DFT results

With PBEsol, we obtain for LuZnPO [R-3m] (-0.8% [1-100] uniaxial strain) a total energy per atom referenced to zero strain of 0.508 meV per atom and an axial stress under uniaxial loading (tensile positive) of -1.320 GPa. Calculations on BeTe [F-43m] (+1% uniaxial strain along [001]) with PET-MAD-S 1.6 (machine-learned potential) yield a total energy per atom referenced to zero strain of 0.704 meV per atom and an axial stress under uniaxial loading (tensile positive) of 0.849 GPa.